Within PET-OMat-S (machine-learned potential), FeCoPtNi (Pmmm) is found to have a bulk modulus of 178 GPa.
Within PBE, Ti₄PtSi₃ (Pm) (uniaxial [001] strain of -3%) is found to have a density of states N(E) averaged over approximately E_F ± 0.2 eV of 0.796 states/eV per atom, an elastic strain energy of 5.105 meV/atom and a uniaxial tensile stress (negative in compression) of -3.226 GPa.
Within PBE+U, NaCrO₂ (C2/m) (+3% isotropic strain within the (001) plane) is found to have a total magnetic moment per atom of 0.0 Bohr magnetons per atom.
Within LDA, GaVGe2 (R3m) (at 1 GPa) is found to have a mean atomic volume of 16 Å³/atom.
ReSSe (P6₃mc) was studied in optB88-vdW, where its density of states N(E) averaged over approximately E_F ± 0.2 eV equals 0.908 states/eV per atom.
Within HSE06@PBE, Ga3AlB2N6 (Cm) (at 4 GPa) is found to have a computed E_g of 4.3 eV.
Within PBE+D3(BJ), Hf₂Ta₂TiSe₁₀ (P3m1) (+1.5% isotropic strain within the (0001) plane) is found to have a strain component in the direction normal to (0001) of -0.682 %.
BiSbSeTe₂ (Pm) (strained +1.5% in shear between [010] and [100]) was studied in PET-OMAD-S+D3(BJ) (machine-learned potential), where its elastic strain energy equals 0.472 meV/atom and its shear stress σ_s equals 0.348 GPa.
Within SevenNet-l3i5 (machine-learned potential), KMo2AgC2 (P-6m2) (+1.5% uniaxial strain along [0001]) is found to have an elastic strain energy of 1.635 meV/atom and a uniaxial tensile stress (negative in compression) of 2.175 GPa.
A free-standing 2D crystal of GaTe (in-plane ε_xx = ε_yy = +0.5%) was studied in PBE0@PBE, where its electron affinity (EA) equals 2.9 eV.
delta-TaN was studied in PBE, where its density of states N(E) averaged over approximately E_F ± 0.2 eV equals 0.384 states/eV per atom, its average Fermi velocity equals 9.994 10⁵ m/s, its polycrystalline shear modulus in the Voigt-Reuss-Hill approximation equals 105.5 GPa, its Hill Young's modulus E_H equals 286.1 GPa, its elastic modulus C11 equals 704.3 GPa and its elastic modulus C12 equals 146.2 GPa. In the lab, TaN (ε, P-62m) shows a Young's modulus of 575.65 GPa (293 K).
Within PET-OMAD-S (machine-learned potential), TiS (P63/mmc) (+2.25% biaxial strain in the (0001) plane, other dimensions held) is found to have a softest optical mode frequency at q = 0 (negative if unstable) of 222.8 1/cm.
ZnAl₂O₄ (Fd3̄m) (constrained to the ZnGa₂O₄ lattice) was studied in PBE, where its computed E_g equals 3.1 eV.
Within PBE, HfRu₂IrO₈ (C2/m) (uniaxial [100] strain of +1.2%) is found to have a density of states N(E) averaged over approximately E_F ± 0.4 eV of 0.652 states/eV per atom, an elastic strain energy of 0.535 meV/atom and a uniaxial tensile stress (negative in compression) of 1.351 GPa.
Within vdW-DF-cx, La₄N₂S₃ (Pnnm) (remark: doubtful: it includes the strain energy of another functional's geometry) is found to have a formation energy from the elements of -2.2 eV per atom.
MgZn₅Te₆ (Cm) was studied in PBE, where its average of the 4 shortest interatomic distances from the Te site equals 2.703 angstrom.